Simulation summary

LAK on r2SCAN geometries predicts that an O atom (neighbours Zn at 1.88 Å (which has 3 O), Zn at 1.98 Å (4 O), Zn at 2.05 Å (4 O), Zn at 2.12 Å (4 O); 2.34 Å from the defect) at an O vacancy (charge +2; the missing O was bonded to 2 In and 2 Zn; nearest metals Zn at 2.2 Å, In at 2.3 Å, In at 2.4 Å, Zn at 2.5 Å and Zn at 3.4 Å) in amorphous InGaZnO4 (remark: such values missed their lab check; a learned potential made the glass) has an oxygen-17 quadrupolar coupling C_Q of 1.84 MHz and an EFG tensor asymmetry of 0.61.